Simulation summary

Task: estimate the r2SCAN result for the (100) surface of CdIn2Pb3 (space group Cmmm).
Answer: surface energy σ 0.3 J m⁻²

Q: What does r2SCAN give for the (001) surface of Ag3SbO4 (space group P4122)?
A: The surface energy σ is 0.7 J m⁻².